LiTaO3 in R3c, cleavage on the (01-12) plane, LiNbO3-type structure, cut between atomic planes 1.03 Å apart, with Li outermost on one side and O on the other by r2SCAN (remark: not checked against measurements) → maximum traction under rigid separation 25.2 GPa, critical opening δc at peak cohesive stress 0.45 Å
TiO2 in P42/mnm, cleavage on the (111) plane, rutile-type structure, a corrugated cut whose sides interlock by 0.24 Å, with O outermost on both sides by PBEsol on rescaled r2SCAN geometries (remark: not checked against measurements; this cut was chosen for its relaxed work, and a flat one may break fewer bonds) → rigid-block cohesive strength estimated at the separation of maximum traction in r2SCAN 38.4 GPa
GeTe in R3m, (0001) cleavage, polar rhombohedral structure, cut between atomic planes 2.24 Å apart, with Ge outermost on one side and Te on the other by r2SCAN+rVV10 on r2SCAN geometries (remark: not checked against measurements) → rigid-block cohesive strength estimated at the separation of maximum traction in r2SCAN 3.51 GPa